r²SCAN predicts that potassium hexafluoroiridate(V) (KIrF₆) (space group R3̄m) has a highest spin moment of any atom of 1.063 Bohr magnetons. r2SCAN+SOC gives the (0 1 0) surface of NbW₃Mo₈ (space group Cmmm) (4.7 Å film) a density of states N(E) averaged over approximately E_F ± 0.2 eV of 1.490 states/eV per atom. GW (G0W0 from r2SCAN) gives HgZnSeTe (space group P-4m2) a calculated widest gap in the density of states around E_F of 0.548 eV and a calculated E_LUMO − E_HOMO of 0.548 eV. HSE predicts that the (1 1 0) surface of Y₂CuGa (space group P4/mmm) (9.7 Å film) (remark: doubtful: it includes the strain energy of another functional's geometry) has an E_surf of 1.1 J/m2. HSE predicts that YCuO3 (space group Pbcm) has a calculated widest gap in the density of states around E_F of 2.587 eV and a calculated E_LUMO − E_HOMO of 2.587 eV. r2SCAN+D3(BJ) gives a sheet of SnPt₃S₂Se₆ (space group Pm) (1 layer) a formation enthalpy of -0.4 eV atom⁻¹. r²SCAN gives the (112̄0) surface of ordered Cd₀.₂Hg₀.₄Zn₀.₄S (space group R3m) (6.0 Å film) an E_surf of 0.4 J/m2. r²SCAN gives Pb3CdSSe3 (space group Cm) a formation enthalpy of -0.7 eV atom⁻¹. GGA-PBEsol gives Ir-site Co (CoIr) in Hf₂MnIr (space group P4/mmm) (1 in 8) a density of states N(E) averaged over approximately E_F ± 0.4 eV of 0.512 states/eV per atom, a spin polarisation in the vicinity of the Fermi level of 2.48 %, a cell spin magnetic moment of 0.509 Bohr magnetons and a highest spin moment of any atom of 0.630 Bohr magnetons. vdW-DF2 gives the (1 0 0) surface of Zn₂GaPN₄ (space group I4̄) (11.1 Å film) (remark: doubtful: it includes the strain energy of another functional's geometry) an E_surf of 2.6 J/m2. HSE12s gives Sc2InAl3N6 (space group Pmm2) a calculated widest gap in the density of states around E_F of 2.618 eV and a calculated E_LUMO − E_HOMO of 2.618 eV. SevenNet-l3i5 (machine-learned potential) gives the (0 1 0) surface of ordered InAs₀.₄Sb₀.₆ (space group Cm) (4.5 Å film) an E_surf of 0.3 J/m2. GGA-PBEsol predicts that the (1 0 1) surface of InGa₂Te₄ (space group I4̄2m) (10.9 Å film) has a calculated band gap of 0.3 eV. HSE predicts that the (1 1 0) surface of Ta₂MnFe (space group P4/mmm) (4.3 Å film) has a calculated band gap of 0.0 eV. r2SCAN+SOC gives Hf₂NbSb (space group P4/mmm) (remark: doubtful: it includes the strain energy of another functional's geometry) a formation enthalpy of -0.4 eV atom⁻¹. PET-OMat-S (machine-learned potential) gives CaLaNi4Ge2 (space group P-6m2) a formation enthalpy of -0.5 eV atom⁻¹. SevenNet-0 (machine-learned potential) gives Te substituting for S in Be2Zn3SSe4 (space group I-4m2) (1 in 5) a substitution energy E_sub of 0.9 eV. BEEF-vdW predicts that N-site S (SN) (site 1 of 2) in Sc₁₀Ge₄N₃ (space group I4/mmm) (1 in 6) has a density of states N(E) averaged over approximately E_F ± 0.4 eV of 0.698 states/eV per atom. HSE12s gives NbSnPt₂S₈ (space group C2/m) (remark: doubtful: the average over energy may be far from the value at the Fermi level itself, and can even change the other way) a density of states N(E) averaged over approximately E_F ± 0.4 eV of 0.166 states/eV per atom. PET-MAD-S 1.6 (machine-learned potential) gives Ta₂Pt (space group I4/mcm) (remark: without LO-TO splitting) a highest phonon wavenumber at q = 0 (without LO–TO splitting) of 267 1/cm. r²SCAN gives Ni-site Pd (PdNi) in calcium nickel nitride (CaNiN) (space group P4₂/mmc) (12.5% Pd) a density of states N(E) averaged over approximately E_F ± 0.4 eV of 0.468 states/eV per atom. r²SCAN predicts that Fe₄Pt₃Co (space group P1̄) has a cell volume per atom of 13 Å³ per atom. HSE gives a (110) film of IrCoAl2 (about 10 Å thick, with Ge for the outermost Al) (remark: doubtful) a work function of 5.0 eV. MS-PBEl gives the (112̄0) surface of ordered Mg₀.₄Cd₀.₆S₀.₈Se₀.₂ (space group R3m) (8.2 Å film) an EA of 3.6 eV. HSE12 gives the (001) surface of NbNiB2 (space group Pnma) (12.2 Å film) (remark: doubtful: it includes the strain energy of another functional's geometry) an E_surf of 3.3 J/m2. HISS predicts that a (110) film of Ti2VSn (about 12 Å thick (on the ordered crystal's own axes)) (remark: doubtful: a missing or small moment may come from starting with too little spin, or none) has a density of states N(E) averaged over approximately E_F ± 0.2 eV of 0.616 states/eV per atom. BEEF-vdW gives Zn-site Hg (HgZn) in Rh₄NiZnIn₂ (space group P4/mmm) (1 in 4) (remark: doubtful: it includes the strain energy of another functional's geometry) a substitution energy E_sub of 1.5 eV. When InP (F-43m) is measured, the electron affinity is 4.3 eV ((100) face, cleaned and annealed surface, UV photoemission). OFR2 predicts that the (100) surface of InP (space group P42/mnm) (10.8 Å film) has an EA of 4.0 eV. r²SCAN predicts that Sb-site Ge (GeSb) (site 2 of 4) in ordered In₀.₆Al₀.₄P₀.₂Sb₀.₈ (space group R3m) (1 in 16) has an a-axis length of 4.409 Å, a unit cell dimension c of 54.35 Å, a mean dopant–neighbour distance over the 4 closest atoms of 2.605 Å and an atomic volume change ΔΩ/Ω_0 of -1.163 %. GGA-PBEsol gives the (010) surface of Sr2MgPt2Sn3 (space group Cm) (11.1 Å film) an E_surf of 1.0 J/m2. GGA-PBEsol predicts that CuSbTe (space group Pnma) has a polycrystalline shear modulus in the Voigt-Reuss-Hill approximation of 20.28 GPa, a Hill Young's modulus E_H of 53.93 GPa, a ν_H of 0.330, a longitudinal wave velocity of the polycrystalline aggregate of 3.572 km/s, an aggregate shear-wave velocity V_S of 1.801 km/s and a Debye characteristic temperature from elastic data of 198.7 K. vdW-DF3-opt1 gives the (0 1 0) surface of CdSbO₂Cl (space group P2₁/m) (10.0 Å film) an EA of 3.7 eV.